Simulation summary

Within rev-vdW-DF2//r²SCAN+rVV10, the reaction Hf(NMe2)4 → HfC8H24N4(H2)* (in which the surface's O-H bond parts, with what it took from the surface in brackets; Hf(NMe2)4 = tetrakis(dimethylamido)hafnium) at a full inhibitor layer of (dimethylamino)trimethylsilane (bound by SiMe3(NMe2) + H* → SiC3H9* + C2H7N; 2.7 per nm²), less one molecule per cell, on amorphous WO3 with 4.1 OH/nm² (model of the native oxide on W) (1.46 nm² cell) (remark: not checked against measurements; one patch of a glass that a learned potential made) is found to have a reaction energy (from the separated reactants to the adsorbed products) of -0.32 eV.
an MFM capacitor at V = 0 (film: Pca21 Hf0.5Zr0.5O2 (001), both electrodes: TiN (111) with Ti termination) (8 cation planes thick, ordered alloy, at +2% biaxial strain, rock-salt TiN strained to fit the film, abrupt single-domain model, polarization counted from cubic fluorite) was studied in RPBE on r²SCAN+rVV10 geometries (remark: not checked against measurements; a band edge is near the Fermi level in r2SCAN+rVV10, so carriers may spill into the film), where its out-of-plane electric field in the film (negative if it opposes the polarization) equals -2.5 MV/cm.
Within harmonic transition-state theory on rev-vdW-DF2, the surface reaction Ir(acac)2(ads) + O(ads) → Ir(CH3C(O)CC(CH3)O)(acac)(ads) + OH(ads) on Ir(211) (acac: acetylacetonate) (remark: this method missed its lab check on barriers; the barrier may be too low, as DFT didn't follow the whole path; the barrier may be far too high, as the path may not begin at the reactant's lowest pose) is found to have a log10 of the forward rate constant in s⁻¹ (200 °C, per site at unit coverages) of -11.3, a log10 of the forward rate constant in s⁻¹ (300 °C, per site at unit coverages) of -7.1, a log10 of the forward rate constant in s⁻¹ (400 °C, per site at unit coverages) of -4.1 and a log10 of the backward rate constant in s⁻¹ (300 °C, per site at unit coverages) of -10.7.
An In atom (bonded to 6 O; 3.90 Å from the defect) at interstitial H (charge -1; as H on metal; nearest metals In at 1.9 Å, Ga at 2.0 Å, Ga at 2.1 Å, Ga at 2.8 Å and Zn at 3.4 Å) in amorphous oxide with a metal composition of In:Ga:Zn = 4:2:3 was studied in DFT (r2SCAN) (remark: such values missed their lab check, which had only other elements; a learned potential made the glass; usually not the lowest form at this charge), where its quadrupole coupling C_Q of ¹¹⁵In equals 138 MHz and its field-gradient asymmetry η equals 0.24.
Within DFT (r2SCAN), an In atom (neighbours O at 2.07, 2.11, 2.25, 2.26, 2.27 and 2.29 Å; nearest metal Zn at 3.09 Å; 3.21 Å from the defect) at interstitial H (charge +1; as a hydroxyl; nearest metals Zn at 2.5 Å, In at 2.6 Å, Ga at 3.0 Å, In at 3.0 Å and In at 3.2 Å) in non-crystalline InGaZnO4 (remark: such values missed their lab check, which had only other elements; a learned potential made the glass; includes a lasting rearrangement of the glass) is found to have a quadrupole coupling C_Q of ¹¹⁵In of -236 MHz and a field-gradient asymmetry η of 0.67.
adsorbed B2H6 on bare Co(0001) (coverage 1.19 per nm², reacted: split into B2H5 (on Co) and H (on Co), 2 B-H bonds opened) was studied in r²SCAN+rVV10 (remark: this method missed its lab check), where its reactive adsorption energy from the gas (negative if exothermic) equals -2.59 eV.
Within PBEsol (partly with r²SCAN force constants) + T-matrix and Boltzmann transport, a silicon interstitial (Si_i) in Ge (charge +2, no free-carrier scattering, 1e20 defects/cm³) (remark: the same calculation in r2SCAN missed its lab check on dopants that give free carriers; from a small supercell, whose images affect the defect strongly; the host's gap nearly or wholly closes in this functional) is found to have a lattice thermal conductivity at 200 K of 54.6 W/(m K), a lattice thermal conductivity at 400 K of 27.8 W/(m K) and a lattice thermal conductivity at 600 K of 18.5 W/(m K).
Within TASK on r²SCAN geometries, ZnO (P63mc) with Ge on 2.78% of the Zn sites (1.2×10²¹ cm⁻³) (periodic array of neutral dopants, at the undoped r2SCAN lattice, no spin-orbit coupling) (remark: the same calculation in HSE06 missed its lab check) is found to have a computed change in the band gap on doping (between the host-like band edges) of -0.266 eV.
Within r²SCAN+rVV10 on rescaled rev-vdW-DF2 geometries, Sb-substituted ZrSi2(021) (Si-terminated, one Si → Sb, site depth 5.6 Å) (axes c < a < b) (remark: the same calculation in rev-vdW-DF2 missed its lab check on pure metals) is found to have a substitution energy (Sb taken from gaseous SbH3 minus 3/2 H2, Si returned to solid Si) of -0.08 eV.
the gas-phase dissociation VO(OMe) → VO + OCH3 was studied in CCSD(T)//ωB97X-D3(BJ) (remark: not checked against measurements; some of this molecule's thresholds have a large triples correction), where its bond dissociation energy at 0 K equals 4.10 eV.
Within TASK on r²SCAN geometries, β-Ga2O3 (C2/m) with substitutional Ta_Ga at a concentration of 1.6×10²¹ cm⁻³ (4.17% of Ga sites) (periodic array of neutral dopants, site beside 6 O, at the undoped r2SCAN lattice, no spin-orbit coupling) (remark: not checked against measurements; one dopant per cell can't show mixed charge states; dopant states pin the Fermi level, so the carrier count is an estimate) is found to have a number of free electrons per dopant of 0.74.
Within DFT (LDA), wurtzite AlN with Ca on 8.33% of the cation sites and Hf on 8.33% of the cation sites ((0001) film at +2% biaxial strain, one quasi-random Al40Ca4Hf4N48 cell) (remark: the same calculation in r2SCAN+rVV10 missed its lab check) is found to have an electromechanical coupling kt² of 20.2 %.